dried amorphous SiO2, with strained, exposed Si and 1.4 free OH per nm², reaction O-H* + SiMe3(NMe2) → O-SiMe3* + HNMe2 (first ligand exchange), 1.45 nm² cell by r2SCAN+rVV10 (remark: a more strongly bound state lies off this path; one patch of a glass that a learned potential made) → zero-point energy correction to the activation energy from the adsorbed state 0.05 eV, change in the pre-reaction adsorption energy on including ZPE 0.00 eV
pristine Mo(110) compared to a-SiO2 with a surface OH density of 4.1 per nm², initial uptake of Mo(CO)6 after the inhibitor benzenethiol (100 Pa; a full layer wherever it stays), precursor at 10 Pa by transition-state theory on optB88-vdW//r2SCAN+rVV10 (no better than guessing on published processes) (remark: r2SCAN+rVV10 missed its lab check on sticking probabilities; first steps on ideal surfaces, not a film's selectivity; one patch of a glass that a learned potential made; the slab has a lower form; this approach missed its lab check on selectivity; uptake on Mo(110) may be too high) → decadic logarithm of the uptake rate ratio r(Mo(110))/r(SiO2) at 150 °C -0.6, decadic logarithm of the uptake rate ratio r(Mo(110))/r(SiO2) at 250 °C -1.1, decadic logarithm of the uptake rate ratio r(Mo(110))/r(SiO2) at 350 °C -1.4
a Si dangling bond (backed by three O) with added H near the interface of SiO2 on Si0.75Ge0.25(110) strained to Si, 4.3 Å into the amorphous SiO2 from interface 2 by HSE06 (remark: one site in one model; a lower structure may be missing; this method missed its lab check) → binding energy (positive if bound) relative to interstitial H 5.2 Å into the amorphous SiO2 (Fermi level at the VBM of Si0.75Ge0.25) 2.29 eV, binding energy (positive if bound) relative to interstitial H 5.2 Å into the amorphous SiO2 (Fermi level at mid-gap of Si0.75Ge0.25) 3.19 eV, binding energy (positive if bound) relative to interstitial H 5.2 Å into the amorphous SiO2 (Fermi level at the CBM of Si0.75Ge0.25) 3.75 eV
e + ReI → Re+ + I- + e (ion-pair production, gas phase) by PBE0-D3(BJ)//ωB97X-D3(BJ) (remark: not checked against measurements; a ground state's spin is unsure) → Eth (thermochemical, 0 K) 6.84 eV
nickel monosilicide (No. 62), free-standing 1.79 nm thick (100) film, 28 atomic layers, both faces Si-terminated and cut 0.87 Å above the next Ni layer by r²SCAN → density of states at the Fermi level 0.457 states/(eV atom)
gaseous C2F3Cl⁻, doublet, anion of: chlorotrifluoroethylene by ωB97X-D3(BJ) → minimum Hirshfeld atomic charge q(F) -0.12 e, most positive Hirshfeld charge on a single F atom -0.10 e, minimum Hirshfeld atomic charge q(C) -0.13 e, most positive Hirshfeld charge on a single C atom 0.01 e, stockholder (Hirshfeld) charge on Cl -0.55 e, minimum stockholder (Hirshfeld) spin population at an individual F atom 0.00
wurtzite indium nitride, indium-site yttrium (Y_In) by DD-RSH-CAM → distance between Y and its nearest neighbor N in the 0 charge state 2.21 Å, Y off-site displacement, q = 0 0.02 Å
amorphous gallium zinc oxide with an atomic Ga:Zn ratio of 2:1, O atom (bonded to 2 Ga and 1 Zn at 1.81 to 2.00 Å), defect-free, quenched sample 1 by r2SCAN with semicore states (remark: such values missed their lab check; a learned potential made the glass) → ¹⁷O quadrupolar coupling constant C_Q 5.20 MHz
stack of SiO2 on relaxed Si0.25Ge0.75(001), interface 2 by HISS (remark: one small model of the interface; the alloy is an ordered stand-in; the same calculation in HSE06 missed its lab check) → VBO, Si0.25Ge0.75 relative to a-SiO2, Ev(Si0.25Ge0.75) − Ev(a-SiO2) 4.92 eV, conduction-band discontinuity ΔEc, amorphous SiO2 minus Si0.25Ge0.75 2.51 eV
Ru(0001) with a (2×2) overlayer of 0.25 ML O in hcp hollow sites, reaction aniline → NHPh* + H* (by N-H scission, with the H going to the surface's O), 1.01 nm² cell, gas at 10 Pa by transition-state theory on rev-vdW-DF2//r2SCAN+rVV10 (remark: this method missed its lab check on sticking probabilities; the product can fall back, so it assumes a further step that takes 1 s; the saddle may be that of another motion; with estimated vibrations) → common logarithm of the net per-site reaction rate in s⁻¹ at 150 °C, competition from other reactions ignored -7.4, common logarithm of the net per-site reaction rate in s⁻¹ at 250 °C, competition from other reactions ignored -6.3, common logarithm of the net per-site reaction rate in s⁻¹ at 350 °C, competition from other reactions ignored -7.2, common logarithm of the net per-site reaction rate in s⁻¹ at 450 °C, competition from other reactions ignored -8.2
Zr4Al3 (No. 191) by r2SCAN + spin-orbit coupling + Boltzmann transport (remark: the same calculation in r2SCAN missed its lab check) → phonon-limited electrical resistivity along a at 295 K 29.9 uOhm cm, ρph along the c axis at 295 K 14.8 uOhm cm, ρph,avg at 295 K (average over directions) 22.3 uOhm cm
monoclinic gallium oxide, hydrogen-nitrogen pair (H_i–N_O), charge 0, at a 3-fold site of O, Cs symmetry, local vibrational mode: the 3rd highest of 3, a bend or wag of H across its bond to N by PBEsol at r2SCAN's lattice → harmonic vibrational wavenumber 1183 1/cm
gaseous PtBr(CO), name: bromo(carbonyl)platinum by PBE0-D3(BJ)//ωB97X-D3(BJ) (remark: not checked against measurements) → vertical IP 9.67 eV, ionization energy (adiabatic) 9.63 eV, first VDE of the corresponding monoanion 3.62 eV
LaCu2 (P6/mmm), averaged over orientations, single crystal with fully diffuse surfaces by r2SCAN + spin-orbit coupling + a Boltzmann size-effect model (remark: not checked against measurements; its bulk resistivity comes from a calculation that missed its lab check) → ρ(295 K) of a square wire, w = h = 5 nm 44.0 uOhm cm, ρ(295 K) of a square wire, w = h = 10 nm 31.7 uOhm cm, ρ(295 K) of a square wire, w = h = 20 nm 25.7 uOhm cm, ρ(295 K) of a square wire, w = h = 50 nm 22.3 uOhm cm
the gas-phase reaction Ru(cod)(CO)3 → Ru(CO)3 + cod, cod: 1,5-cyclooctadiene by a collision-limit estimate on ωB97M-V//PBE0-D3(BJ) with Lindemann falloff (remark: not checked against measurements) → log k upper limit (base 10, k in s⁻¹) at 300 °C and 100 Pa N2 -1.5
gas-phase reaction Ga(iPr)3 + H2O → Ga(iPr)2(OH) + C3H8 by ωB97M-V//PBE0-D3(BJ) (remark: not checked against measurements; the barrier from the reactants' complex may be much higher) → single-step enthalpy barrier at 298 K from separated reactants 38.7 kJ/mol, ΔG^‡ at 298 K, 1 bar for one step, referenced to isolated reactants 85 kJ/mol, ΔG^‡ at 500 K, 1 bar for one step, referenced to isolated reactants 116 kJ/mol, ΔG^‡ at 700 K, 1 bar for one step, referenced to isolated reactants 146 kJ/mol
amorphous Al2O3 with 7.2 OH/nm², reaction Mo(CO)6 → Mo(CO)5* + CO at a full inhibitor layer of butylphosphonic acid (bound by BuPO3H2 + OH* → PC4H10O3* + H2O; 5.4 per nm²), less one molecule per cell,, 1.11 nm² cell by rev-vdW-DF2//r2SCAN+rVV10 (remark: not checked against measurements; from a constrained structure, not a true saddle; one patch of a glass that a learned potential made; the reference layer relaxed to a lower form; the slab has a lower form) → transition-state energy relative to the separated reactants 4.79 eV, activation barrier from the adsorbed state 5.28 eV
Ti(N(CH3)2)2Cl2* + AlH2* → Ti(N(CH3)2)2Cl* + AlH2Cl* on the Al-terminated γ-TiAl(110) surface by rev-vdW-DF2 → length of the breaking Ti-Cl bond in the transition state 3.40 Å, r(Cl···Al) of the newly forming bond in the transition structure 2.34 Å, magnitude of the imaginary vibrational wavenumber at the saddle point, slab kept rigid 89 1/cm, Bader charge on the adsorbate in the transition state (net) -2.11 e, E_ZPE(TS) − E_ZPE(IS) -0.02 eV
gas-phase dissociative attachment (e + Al(NCO)3 → NCO⁻ + Al(NCO)2) by CCSD(T)//ωB97X-D3(BJ) (remark: not checked against measurements) → Eth (thermochemical, 0 K) 1.77 eV
R3c-LiTaO3, 180° wall on (10-10), the X wall, at +1% biaxial strain across the polar axis by PBEsol → DW width 2ξ from tanh fit 2.3 Å
4H-SiC (P63mc), Cd on Si's site, on the hexagonal site of Si, net spin 2 μB at charge 0 and 1 μB at charge -1 by DD-r2SCAN → (0/-) defect level above the top of the valence band 1.09 eV, (0/-) defect level below the bottom of the conduction band 2.42 eV
bare Cu(111) surface, tricarbonyl(trimethylenemethane)ruthenium adsorbed on a full inhibitor layer of ethanethiol (bound by EtSH → C2H5S* + ½ H2; 6.1 per nm²), 1.48 nm² cell, gas at 10 Pa by transition-state theory on r2SCAN+rVV10 (remark: not checked against measurements; with estimated vibrations) → log10(equilibrium coverage) of the molecularly adsorbed species at 250 °C, as a fraction of sites and with reactions neglected -11.3
a single Ru adatom on Ag(111), unreacted with the surface by r2SCAN+rVV10 (remark: this method missed its lab check) → energy required to remove the adatom from the surface to vacuum as a free atom 2.68 eV
Ni3Sn-type La3Al, r2SCAN structure by LAK + Boltzmann transport with a constant mean free path (remark: not checked against measurements) → transverse ordinary magnetoresistance Δρ/ρ0 (three-axis mean, B × mean free path = 100 T·nm) 2.9 %, transverse ordinary magnetoresistance Δρ/ρ0 (three-axis mean, B × mean free path = 1000 T·nm) 52 %, longitudinal orbital magnetoresistance Δρ/ρ at Bℓ = 100 T nm, averaged over three axes 1.3 %, longitudinal orbital magnetoresistance Δρ/ρ at Bℓ = 1000 T nm, averaged over three axes 17 %
Σ17 (223)[1-10] symmetric tilt grain boundary in fluorite NiSi2 by PBEsol (remark: not checked against measurements; a lower structure may exist; may depend on the cell's size) → work of separation, W_sep 1.92 J m-2
the gas-phase dissociation PPhCl2⁺ → PCl2 + Ph⁺ by ωB97M-V//ωB97X-D3(BJ) (remark: not checked against measurements) → ΔE_diss(0 K) 2.87 eV
the product complex of the gas-phase reaction Hf(CH3O)3Cp + C6H5OH → Hf(OC6H5)(CH3O)2Cp + CH3OH, singlet; second reactant: a molecular model of a phenolic hydroxyl; surface modeled: an oxidised carbon mask, or a resist by PW6B95-D3(BJ)//ωB97X-D3(BJ) (remark: not checked against measurements) → H − H(separated reactants) at 298 K -50.3 kJ/mol
isolated system of one neutral gold atom and one neutral thallium atom, lowest electronic state found, spin-unrestricted by scalar-relativistic LDA (remark: unlike r2SCAN's) → net number of unpaired electrons at 0.5 Å 2
the gas-phase reaction HfBr4 + H2O → HfBr3(OH) + HBr by ωB97M(2)//PBE0-D3(BJ) (remark: not checked against measurements; the barrier from the reactants' complex may be much higher) → single-step enthalpy barrier at 298 K from separated reactants 22.7 kJ/mol
tungsten (No. 229), (3 2 -1) surface, unreconstructed, vicinal to (110) by PBEsol (remark: not checked against measurements) → electron work function 4.5 eV
vanadium disilicide (No. 180), silicon-site nickel (Ni_Si) by RPBE (remark: not checked against measurements) → defect formation energy relative to the lowest-energy Ni site at the V-rich limit where a native defect becomes spontaneous 0.00 eV, defect formation energy relative to the lowest-energy Ni site at the Si-rich limit where a native defect becomes spontaneous 3.00 eV, formation energy relative to the most stable Ni site, at the midpoint of the chemical potential range 0.57 eV
gaseous FeBr2(CO), name: dibromo(carbonyl)iron by B2GP-PLYP-D3(BJ)//ωB97X-D3(BJ) (remark: not checked against measurements) → vertical IP 9.43 eV, ionization energy (adiabatic) 9.22 eV